Compound, Space group, Theory, Effective hole mass mh* along the direction of largest mass [m0], Splitting between the top two valence bands at the VBM [eV], Smallest vertical gap to the next band up among states near the conduction band edge [eV], min[E_VB1(k) − E_VB2(k)] for the top two valence bands near the VBM [eV]
In2SiS4, I222, r2SCAN+rVV10, 3.00, 1.02, 0.70, 1.00